DFT results

Crystal, Space group, Case, Theory, Remark, Result
ordered CdSe₀.₅S₀.₅, "P4̄m2, no. 115", (001) plane strained biaxially by +0.75%, DFT-PBE, -, lowest zone-centre optic mode frequency (negative when imaginary) 49.04 cm^-1
RuB₂ (ruthenium diboride), "Pmmn, no. 59", "(001) plane strained biaxially by +2.4%, remaining dimensions unchanged", DFT (LDA), -, electronic density of states near the Fermi level (within about 0.2 eV) 0.219 states/eV per atom
BaSrPt2As2, P-3m1, -3% uniaxial strain along [11-20], DFT-PBE, -, "electronic density of states near the Fermi level (within about 0.2 eV) 0.659 states/eV per atom; strain energy 6.926 meV atom⁻¹; uniaxial stress (+ tensile, − compressive) -2.688 GPa"
HfPtS4, P2/m, -, MACE-MPA-0 (machine-learned potential), doubtful: it includes the strain energy of another functional's geometry, formation enthalpy -0.84 eV per atom
ordered WS₁.₅Se₀.₅, "P6̄m2, no. 187", P6̄m2 atomic arrangement with 15% mixed pairs, PBE0@PBE, -, computed energy band gap 1.98 eV
Mo4S3Se5, P3m1, P3m1 order with 30% unlike pairs, PBE+D3(BJ), -, energy per atom referenced to the P3m1-ordered phase with 15% unlike pairs -2.487 meV atom⁻¹
ordered Ta₁.₅Nb₁.₅Sn, "Pmm2, no. 25", uniaxial [100] strain of -2%, PET-OMat-S (machine-learned potential), -, mean atomic volume 18.8 Å³/atom
Heusler MnRh₂Ge, "Fm3̄m, no. 225", -, DFT-r2SCAN, -, mean atomic volume 13.7 Å³/atom